With rev-vdW-DF2, we obtain for HfS₂ (space group #164) (1T polytype) a cell length a of 3.619 Å and a c-axis length of 5.846 Å.
With r2SCAN+rVV10, we obtain for the band of the symmetric Rh-C stretch of CH3 bonded to three Rh (one mode per cell) at the reacting site after the step InMe3 → InMe2* + Me* on clean Rh(111) (1.0 nm² cell) (remark: such values missed their lab check in r2SCAN+rVV10; the product may have lower forms) a harmonic normal-mode frequency of 359 1/cm and a harmonic wavenumber ν̃ of the deuterated analogue (D instead of H) of 333 1/cm.
Calculations on an O atom (bonded to C, and to Zn of the surface; accepting an H bond from O) of intact adsorbed CO on hydroxylated wurtzite ZnO(0001) with a bridging OH density of 5.6 × 10¹⁴ cm⁻² (coverage 0.92 per nm²) with r2SCAN ΔSCF on r2SCAN+rVV10 geometries (remark: not checked against measurements; the slab has an unscreened polarization field; a bond of the surface opens) yield an O 1s binding energy minus that of O bonded to C in gaseous CO of -8.34 eV, an initial-state contribution to the O 1s core-level shift relative to O bonded to C in gas-phase CO of -4.57 eV and an electronic relaxation part of the oxygen 1s XPS shift, referenced to O attached to C in CO vapour of -3.77 eV.
Calculations on a 3-atom Sn cluster on monolayer h-BN (unreacted with the surface) with r2SCAN+rVV10 (remark: this method missed its lab check) yield a relative energy of the upright or heaped isomer with respect to the flat-lying isomer of 0.10 eV.
Calculations on the Si–Br bond-breaking reaction of Si(SiH₃)₃–Br, a cluster model for Si following halogen-based etching, with OH⁻(aq) (3 further explicit waters, etchant at 1 mol/L, direct path with no adduct) with ωB97M-V/C-PCM//B3LYP-D4 (remark: this method missed its lab check; rough, as its top isn't a saddle) yield an overall free-energy barrier ΔG‡ (25 °C, largest climb from the reactants or any earlier minimum) of 36.5 kJ/mol and a log10 of the per-bond transition state theory rate in s⁻¹ at 25 °C in 1 M etchant of 6.4.
Calculations on an I atom (in H2ISi; bonded to Si, and to Ti of the surface) of the adsorbed product of the step SiH2I2 → SiH2I* + I* on bare TiN(100) surface (coverage 0.86 per nm²) with r2SCAN+rVV10 (remark: the program warned about the relaxation's electronic state; the product may have lower forms) yield a d_I-Si of 2.62 Å, an interatomic distance of the I-Ti bond (adsorbate to substrate) of 3.01 Å and a height above the topmost non-hydrogen atom of the adsorbate-free surface of 2.9 Å.
With r2SCAN molecular dynamics, we obtain for the recoil ejection of F from the surface of Mo(110), with half a layer of O in threefold hollows (2×1), then modified (added F: 7.2 per nm²) (kick along the outward normal to the F atom, which has 3 F-Mo bonds to the surface and lies 0.02 Å below the highest atom, 1.12 nm² cell at 0 K, one trajectory after a recoil of 5.287 eV) a sphere-integrated magnetic moment on the F after 7.6 fs of 0.00 Bohr magnetons, a sphere-integrated magnetic moment on the F after 16.56 fs of 0.00 Bohr magnetons, a sphere-integrated magnetic moment on the F after 25.85 fs of 0.00 Bohr magnetons, a sphere-integrated magnetic moment on the F after 39.94 fs of 0.43 Bohr magnetons and a sphere-integrated magnetic moment on the F after 56.84 fs of 0.51 Bohr magnetons.
With r2SCAN+rVV10, we obtain for Hf/GaS monolayer with one upper-face S monovacancy (one Hf atom, no substrate) (remark: this method missed its lab check; a lower state that displaces an atom of the sheet isn't counted) a binding energy at the most stable site, relative to the free atom (positive = bound) of 5.26 eV, an energy relative to bulk Hf at its deepest site of 1.42 eV and an energy relative to an adatom on the pristine sheet at its deepest site of -4.13 eV.
Calculations on an O atom (neighbours Ga at 1.87 Å (which has 4 O), Ga at 1.93 Å (4 O), Ga at 1.94 Å (5 O); 2.69 Å from the defect) at an O vacancy (charge +2; the missing O was bonded to 1 In, 2 Ga and 1 Zn; nearest metals Zn at 2.2 Å, Ga at 2.3 Å, Ga at 2.3 Å, In at 2.5 Å and Ga at 3.3 Å) in amorphous In-Ga-Zn oxide (In:Ga:Zn = 2:3:1) (1 eV broadening, energy scale calibrated to ZnO's measured peak) with LAK with a full core hole on r2SCAN geometries (remark: not checked against measurements; a learned potential made the glass; includes a lasting rearrangement of the glass) yield a maximum cross-section σ_max of the 1st of 3 O K-edge absorption peaks of 1.21 Mb, a maximum cross-section σ_max of O K-edge absorption peak 2 of 3 of 0.94 Mb and an O K-edge absorption cross section at the 3rd of 3 peaks of 0.39 Mb.
Calculations on the aqueous half-reaction [VO2F2]⁻ + H2O + e⁻ ⇌ [VOF2(OH)2]²⁻ with r2SCAN-D4/SMD//B3LYP-D4 with 12 explicit outer waters (remark: the method's mean absolute error on like measurements is 0.30 V) yield a standard half-cell reduction potential versus SHE of -0.02 V.
With r²SCAN, we obtain for an O vacancy with added N near the interface of monoclinic HfO2(001) on amorphous SiO2 (0.8 Å into the monoclinic HfO2 from interface 2) (remark: one site in one model; a lower state of another sort isn't counted; the passivant doesn't stay bonded at the defect; not checked against measurements) a binding energy (positive if bound) relative to a free N atom (Fermi level at the VBM of monoclinic HfO2) of 4.00 eV.
Calculations on the surface obtained from bare amorphous Al₂O₃ by removing 7.2 O per nm² and filling the vacated sites with S (1.11 nm² cell) with r2SCAN+rVV10 (remark: a rebuilt layer, which a real surface needn't reach; one patch of a glass that a learned potential made) yield a broken backbonds per supercell of 4.
With r²SCAN, we obtain for Cd on Ga's site next to O on P's site in zinc-blende GaP (space group F-43m) (charge 0, atom: O with 3 Ga at 2.06 Å and 1 Cd at 2.59 Å, part of the defect) a net Bader charge on O in the ground state of -1.18 e.
Calculations on the gas-phase dissociative electron attachment e⁻ + MgCp(iPr) → MgCp + iPr⁻ with ωB97M-V//ωB97X-D3(BJ) (remark: not checked against measurements) yield a thermochemical reaction threshold ΔE(0 K) of 2.59 eV.
Calculations on an O atom (bonded to 3 In and 1 Zn at 2.12 to 2.20 Å) in a-InGaZnO (In:Ga:Zn = 5:1:6) (defect-free, quenched sample 6) with r2SCAN with semicore states (remark: such values missed their lab check; a learned potential made the glass) yield a ¹⁷O C_Q of -2.51 MHz.
With GGA-PBEsol, we obtain for the band of the O-H stretch of hydrogen-bonded OH bonded to Si (the lower in wavenumber of 2 such; one mode per cell) at the reacting site after the step O-H* + SiMe3(OEt) → O-SiMe2(OEt)* + CH4 on α-cristobalite SiO₂(101) surface with 4.9 single silanol groups per nm² (1.6 nm² cell) (remark: not checked against measurements; the product may have lower forms) an out-of-plane IR intensity per cell of 240 km/mol.